Within r²SCAN+rVV10, AuGeP in P21/c is found to have a modulus of elasticity in shear of 49 GPa and an elastic modulus of 127 GPa. Na$_{7}$AgPd$_{4}$Te$_{7}$Se in Cm, #8 was studied in r²SCAN, where its modulus of elasticity in shear equals 10 GPa and its elastic modulus equals 27 GPa. Within r²SCAN, Nb$_{6}$Mn$_{6}$Ge$_{4}$BAs in P$\bar{6}$2m, #189 is found to have a modulus of elasticity in shear of 97 GPa and an elastic modulus of 242 GPa. Within r²SCAN+U, LiBa$_{2}$Ti$_{5}$O$_{13}$ in Cm, #8 is found to have a modulus of elasticity in shear of 57 GPa and an elastic modulus of 147 GPa. Ta2MoFe6 in R-3m was studied in r²SCAN, where its modulus of elasticity in shear equals 109 GPa and its elastic modulus equals 276 GPa. Within r²SCAN, Ti$_{2}$VAl in Fm$\bar{3}$m, #225 is found to have a modulus of elasticity in shear of 62 GPa and an elastic modulus of 159 GPa. BeB$_{4}$O$_{6}$(OH)$_{2}$ in P2$_{1}$, #4 was studied in r²SCAN, where its modulus of elasticity in shear equals 126 GPa and its elastic modulus equals 286 GPa. Within r²SCAN, B31 MnP is found to have a modulus of elasticity in shear of 116 GPa and an elastic modulus of 256 GPa.